Computed values

1. AgCuS (Cmcm), interstitial S, in the growth that favours it most: r²SCAN with HSE06 band edges (remark: further charges may be stable) formation energy with Fermi level in mid gap 1.26 eV
2. LaCO (C2/m), Cl_{O} center, in the growth that favours it most: r²SCAN with HSE06 band edges formation energy with Fermi level in mid gap 0.76 eV
3. trigonal potassium germanium fluoride, Sr_{K} center, in the growth that favours it most: r²SCAN with HSE06 band edges formation energy with Fermi level in mid gap -0.70 eV
4. ordered Sr0.5Ca0.5F2 (R-3m), Ca_{Sr} center, in the growth that favours it most: r²SCAN with HSE06 band edges formation energy with Fermi level in mid gap -0.02 eV